* the reaction Ru(C6H6)(chd)* + O* → Ru(C6H6)* + cyclo[CH(O)CH2CH2CHCHCH]* on Ru(10-11), chd: 1,3-cyclohexadiene: harmonic transition-state theory on optB88-vdW//rev-vdW-DF2 (remark: the same calculation in rev-vdW-DF2 missed its lab check on barriers; an adsorbate's ring lies on the surface, and has nearly left its metal; the path may rise further; only an estimate, as no saddle converged) log10 k_b (s⁻¹ per site, unit coverages) at 300 °C -15.3